DFT results

Al(CH3)Cl2 on Al/Ru-terminated RuAl(110)
functional: rev-vdW-DF2
shortest Al-Ru distance (adsorbate Al, surface Ru): 2.70 Å
shortest bond from adsorbate Al to surface Al: 2.74 Å
shortest Cl-Ru distance (adsorbate Cl, surface Ru): 2.56 Å
Al-C bond length of the adsorbed species: 1.96 Å
C-H bond length of the adsorbed species: 1.10 Å
Al-Cl bond length of the adsorbed species: 2.24 Å